First-principles data

| formula | space group | case | method | result | lab value |
|---|---|---|---|---|---|
| LiFe2F6 | P42/mnm | - | r2SCAN meta-GGA | density 3.92 g/cm3; cohesive energy Ec 4.51 eV atom⁻¹ | - |
| Na₂LiScSb₂ | #115 | - | r2SCAN meta-GGA | density 3.49 g/cm3; cohesive energy Ec 2.93 eV atom⁻¹ | - |
| Rb2LiAsS4 | I-42m | - | r²SCAN+rVV10 | density 3.11 g/cm3; decomposition energy ΔEd (compound minus competing phases) 21 meV/atom; cohesive energy Ec 3.34 eV atom⁻¹ | - |
| KFeO₂ | #182 | - | r²SCAN+U | density 3.26 g/cm3; decomposition energy ΔEd (compound minus competing phases) 107 meV/atom | - |
| LaIrPb | #189 | - | r2SCAN meta-GGA | density 12.37 g/cm3; decomposition energy ΔEd (compound minus competing phases) 34 meV/atom; cohesive energy Ec 5.31 eV atom⁻¹; total DOS at the Fermi energy 0.78 per eV per atom | - |
| RuReO6 | R-3 | - | r2SCAN meta-GGA | density 6.41 g/cm3; cohesive energy Ec 5.18 eV atom⁻¹; total DOS at the Fermi energy 0.14 per eV per atom | - |
| KCrI₄ | #148 | - | DFT (PBE) | density 4.16 g/cm3; decomposition energy ΔEd (compound minus competing phases) 146 meV/atom; cohesive energy Ec 2.35 eV atom⁻¹; total DOS at the Fermi energy 0.50 per eV per atom | - |
| MgMnS₃ | #70 | - | r²SCAN+rVV10 | density 3.14 g/cm3; cohesive energy Ec 3.91 eV atom⁻¹ | - |
| Ta₅Co₃ | #140 | - | DFT (PBE) | density 14.63 g/cm3; cohesive energy Ec 7.11 eV atom⁻¹; total DOS at the Fermi energy 1.32 per eV per atom | - |
| RaMn₂Bi₂ | #164 | - | r2SCAN meta-GGA | density 7.45 g/cm3; decomposition energy ΔEd (compound minus competing phases) 76 meV/atom; cohesive energy Ec 2.93 eV atom⁻¹ | - |
| Li₂ZrP₂ | #164 | - | DFT (PBE) | density 3.26 g/cm3; decomposition energy ΔEd (compound minus competing phases) -1 meV/atom; cohesive energy Ec 4.24 eV atom⁻¹; total DOS at the Fermi energy 0.09 per eV per atom | - |
| NaHgIn | #194 | - | r2SCAN meta-GGA | density 7.63 g/cm3; decomposition energy ΔEd (compound minus competing phases) 0 meV/atom; cohesive energy Ec 1.56 eV atom⁻¹; total DOS at the Fermi energy 0.31 per eV per atom | - |
| Ba3CuNiO5 | Pmmn | - | r²SCAN+U | density 6.31 g/cm3; decomposition energy ΔEd (compound minus competing phases) 11 meV/atom | - |
| RbKGe₂Cl₆ | #4 | - | r²SCAN+rVV10 | density 2.89 g/cm3; decomposition energy ΔEd (compound minus competing phases) 10 meV/atom; cohesive energy Ec 3.32 eV atom⁻¹ | - |
| SrH₂ | #191 | - | HSEsol | density 4.02 g/cm3; decomposition energy ΔEd (compound minus competing phases) 401 meV/atom | SrH2 (orthorhombic, Pnma): density = 3.26 g/cm³ |
| RbCu₂VS₄ | #40 | - | r2SCAN meta-GGA | density 3.54 g/cm3; decomposition energy ΔEd (compound minus competing phases) -19 meV/atom; cohesive energy Ec 4.11 eV atom⁻¹ | - |
| CsAu₂TaS₄ | #3 | - | r2SCAN meta-GGA | density 5.57 g/cm3; cohesive energy Ec 4.24 eV atom⁻¹ | - |
| Ba₂ScO₃F | #129 | - | DFT (PBE) | density 5.36 g/cm3; decomposition energy ΔEd (compound minus competing phases) -44 meV/atom; cohesive energy Ec 5.89 eV atom⁻¹ | - |
| NaMn7O12 | Im-3 | - | r2SCAN meta-GGA | density 5.13 g/cm3; decomposition energy ΔEd (compound minus competing phases) -3 meV/atom; cohesive energy Ec 4.96 eV atom⁻¹; total DOS at the Fermi energy 0.20 per eV per atom | - |
| tavorite-type LiAl(PO₄)F | - | - | r2SCAN meta-GGA | density 3.11 g/cm3; decomposition energy ΔEd (compound minus competing phases) -26 meV/atom; cohesive energy Ec 5.57 eV atom⁻¹ | density = 3.11 g/cm³ (amblygonite, measured specific gravity, natural mineral) |
| Y₇Ir₅Te₈ | #38 | - | r²SCAN+rVV10 | density 8.17 g/cm3; decomposition energy ΔEd (compound minus competing phases) 177 meV/atom; cohesive energy Ec 5.58 eV atom⁻¹ | - |
| Fe₃Mo₂Cl₁₂ | #1 | - | r²SCAN+U+rVV10 | density 3.47 g/cm3; decomposition energy ΔEd (compound minus competing phases) 51 meV/atom | - |
| Rb2MnS2 | P42/mcm | - | r2SCAN meta-GGA | density 3.27 g/cm3; cohesive energy Ec 3.40 eV atom⁻¹ | - |
| Mg₂CuAl₃ | #194 | - | r2SCAN meta-GGA | density 3.18 g/cm3; decomposition energy ΔEd (compound minus competing phases) 15 meV/atom; cohesive energy Ec 3.13 eV atom⁻¹; total DOS at the Fermi energy 0.33 per eV per atom | - |
| Ti₂AsTe₂ | #166 | - | DFT (PBE) | density 5.86 g/cm3; decomposition energy ΔEd (compound minus competing phases) -9 meV/atom; cohesive energy Ec 4.47 eV atom⁻¹; total DOS at the Fermi energy 0.51 per eV per atom | - |
| BeBO₂F | #187 | - | r2SCAN meta-GGA | density 2.56 g/cm3; decomposition energy ΔEd (compound minus competing phases) 92 meV/atom; cohesive energy Ec 6.17 eV atom⁻¹ | - |
| VNiGa | #216 | - | r2SCAN meta-GGA | density 7.10 g/cm3; decomposition energy ΔEd (compound minus competing phases) 90 meV/atom; cohesive energy Ec 4.31 eV atom⁻¹ | - |
| VP₄ | #15 | - | r²SCAN+rVV10 | density 3.55 g/cm3; decomposition energy ΔEd (compound minus competing phases) -44 meV/atom; cohesive energy Ec 4.28 eV atom⁻¹ | - |
| Cl | #64 | spin polarisation off | r²SCAN+U | density 2.11 g/cm3 | Cl2 (solid, Cmce): density = 2030 kg/m³ (solid at low temperature) |
| BaFe₃O₆ | #12 | - | r2SCAN meta-GGA | density 4.63 g/cm3; decomposition energy ΔEd (compound minus competing phases) 115 meV/atom; cohesive energy Ec 5.17 eV atom⁻¹ | - |
| Tl₅BiO₄ | #1 | spin polarisation off | r2SCAN meta-GGA | density 8.86 g/cm3; cohesive energy Ec 3.18 eV atom⁻¹ | - |
| BeHF | #12 | - | r²SCAN+rVV10 | density 1.52 g/cm3; cohesive energy Ec 4.14 eV atom⁻¹ | - |